Computed values

At the ωB97M-V/SMD//B3LYP-D4 with no outer waters level, the [Pt(C$_{2}$H$_{8}$N$_{2}$)(H$_{2}$O)$_{2}$]2+ cation in aqueous media (square planar, singlet, ligand bound by 2 amine N; ligand, in any protonation state: ethylenediamine) shows a Wiberg bond index (WBI) for Pt–N(amine) of 0.52 and a Wiberg bond index for Pt–O(aqua) of 0.29.